Computed values

At the B3LYP-D4/C-PCM with no outer waters level, [LaF3(H2O)5] in water (distorted dodecahedral, singlet) shows a minimum bond length r_min(La–F) of 2.308 Å, a greatest distance from La to a bonded F atom of 2.445 Å, a shortest La–OH2 bond length of 2.677 Å and a longest La–O(aqua) distance of 2.913 Å. At the detailed balance with unit sticking on optB88-vdW//rev-vdW-DF2 level, RuF3 on Al-terminated RuAl(100) (remark: the same calculation in rev-vdW-DF2 missed its lab check on binding energies; some starts fell apart, so it may be short-lived) shows a lg(k_des/s⁻¹) at T = 200 °C of -51.0, a lg(k_des/s⁻¹) at T = 300 °C of -38.8 and a lg(k_des/s⁻¹) at T = 400 °C of -30.3. According to a mean-field microkinetic model on RPBE//rev-vdW-DF2 (worse than guessing on published processes), thermal ALD of Ni2Si on Ni-terminated δ-Ni2Si(100) (axes b < a < c) from Ni(CH2CHCH2)Cp, then SiH4, then H2 (doses: 10 Pa for 2 s then 100 Pa for 10 s then 100 Pa for 10 s, with 5 s purges) (remark: this model missed its lab check; growth from the precursor alone may be false; the precursor already loosens a ligand as it lands; the model has no sink for the precursor's carbon, so any that stays limits growth; saturation is unsure, as dense layers rebuild the surface; self-limited growth, off the film's composition) has a net Ni deposition per ALD cycle at 100 °C of 2.0 atoms/nm², a net Si deposition per ALD cycle at 100 °C of 3.9 atoms/nm², a net Ni deposition per ALD cycle at 200 °C of 2.1 atoms/nm², a net Si deposition per ALD cycle at 200 °C of 4.2 atoms/nm², a net Ni deposition per ALD cycle at 300 °C of 1.9 atoms/nm² and a net Si deposition per ALD cycle at 300 °C of 3.8 atoms/nm². According to scalar-relativistic MP2, the H + Ar system (two neutral atoms in free space) (ΔE = E_pair − ΣE_atom, lowest electronic state identified) (remark: not checked against measurements) has an interatomic potential at 0.25 Å of 313.5 eV, an interatomic potential at 0.3 Å of 224.4 eV, an interatomic potential at 0.35 Å of 165.1 eV, an interatomic potential at 0.4 Å of 122.9 eV, an interatomic potential at 0.45 Å of 92.10 eV and an interatomic potential at 0.5 Å of 69.34 eV.